crystal & system & theory & remark & ¹¹⁹Sn isotropic hyperfine parameter [MHz] & A$_{dip}$(¹¹⁹Sn) (A∥ = A$_{iso}$ + 2A_dip) [MHz] \\
\hline
rutile SnO$_2$ & mercury atom occupying a tin lattice site, charge +1, spin 1/2, about C2h symmetry, nucleus: Sn with 6 O at 2.05 to 2.11 Å, 3.65 Å from the atom with the most spin, mean of 4 alike & DD-PBE0 on HSE06 geometries & the isotropic part lacks core polarization & 15.8 & -0.77 \\